Cu6Zn5Ge (space group P2/m) by HSE06 hybrid DFT => mean density of states in a window of roughly ±0.4 eV centred on EF 0.200 states/eV per atom
Cu2FeAlO4 (space group P-3m1), (10-10) surface, 4.9 Å film by r2SCAN meta-GGA => maximum atom-resolved spin moment 3.868 μB
VTi9Si6 (space group P312) by v2-sregTM => mean density of states in a window of roughly ±0.4 eV centred on EF 0.677 states/eV per atom
MgCd3ZnS3Se2 (space group Cm) by DFT-LDA (remark: doubtful: it includes the strain energy of another functional's geometry) => formation energy from the elements -0.77 eV per atom
PbIn5Cu4Ti6 (space group Amm2) by DFT (PBEsol) => volume 17.0 A^3/atom
Sn10CaSr5 (space group Amm2) by LAK (remark: doubtful: it includes the strain energy of another functional's geometry) => mixing energy relative to Sr3Sn5 and Ca3Sn5 in the Cmcm structure 2.061 meV/atom
Sn2TaSSe5 (space group Cm), 2D sheet, 1 ML by rVV10 => work function Φ 5.44 eV
Ni4Pd4Rh(110) slab (space group I4/mmm), slab thickness = 16.8 Å by DFT (PBEsol) => mean distance to the closest neighbouring atom 2.547 Å, z_max − z_min of the slab's atomic positions 14.89 Å, minimum distance between any two atoms 2.455 Å
Sc5Co2Te (space group Fmmm) by HSE06 hybrid DFT => mean density of states in a window of roughly ±0.4 eV centred on EF 0.595 states/eV per atom
Al2In5Sb7 (space group P1), neutral Sb antisite on the In site (site 2 of 3), 42-atom supercell by HSE06 hybrid DFT => theoretical occupied-unoccupied gap 0.418 eV
L12 Cu3Au (space group Pm-3m), W-on-Au substitution, site fraction 1/8 by DFT (PBEsol) => a-axis length 3.711 Å, mean dopant-site bond length (CN = 12) 2.594 Å, volumetric strain based on volume per atom -0.305 %
AlAg2AsS4 (space group P1), neutral He interstitial, 32-atom supercell, elemental reference states by DFT (PBEsol) => defect formation energy 0.64 eV
Ni2Pt2Co3Fe3(110) slab (space group P4mm), slab thickness = 7.9 Å by r2SCAN meta-GGA => work function Φ 4.99 eV
CdPb5Se3Te3 (space group P3m1) by DFT-LDA => theoretical width of the largest electronic gap close to EF 0.465 eV, theoretical occupied-unoccupied gap 0.465 eV
Pd2ZrSi2 (space group Cmc21), neutral Zr vacancy, 30-atom supercell by r2SCAN meta-GGA => mean density of states in a window of roughly ±0.4 eV centred on EF 0.407 states/eV per atom
Ta2W2S7Te (space group P1), neutral Ta vacancy (4-fold site), 24-atom cell by rVV10 (remark: doubtful: it relaxed to a cell whose proportions differ from the given one's by over 8%) => mean density of states in a window of roughly ±0.4 eV centred on EF 0.423 states/eV per atom
AgC4NH3I (space group P-1), Al-on-C substitution (site 3 of 4), site fraction 1/16 by r2SCAN+D3(BJ) => substitution energy E_sub 1.73 eV
Ca3Mg4Y2, (0001) film, about 10 Å thick (on the ordered crystal's own axes), with Na for the outermost Ca by r2SCAN meta-GGA => work function Φ 2.71 eV
antifluorite Mg2Ge (space group Fm-3m), Sn substituting for Mg, 1 in 32 by r2SCAN meta-GGA => theoretical occupied-unoccupied gap 0.000 eV
Sn2GeSi3N8 (space group Cm), O-on-N substitution (site 1 of 6), site fraction 1/16 by r2SCAN+rVV10 (remark: doubtful: it includes the strain energy of another functional's geometry) => substitution energy E_sub -1.47 eV
In5AuLa (space group P4/mmm), Pb-on-In substitution (12-fold site), site fraction 1/20 by HSEsol => mean density of states in a window of roughly ±0.4 eV centred on EF 0.387 states/eV per atom
orthorhombic CuSrO2, Zn-on-Cu substitution, site fraction 1/8 by r2SCAN meta-GGA => mean density of states in a window of roughly ±0.4 eV centred on EF 0.207 states/eV per atom
InAgTi(11-20) slab (space group P63/mmc), slab thickness = 4.6 Å by DFT (PBEsol) => theoretical Eg 0.00 eV
SnGe3 (space group Cm), Si-on-Ge substitution (site 4 of 12), site fraction 1/36 by r2SCAN+SOC => mean density of states in a window of roughly ±0.4 eV centred on EF 0.055 states/eV per atom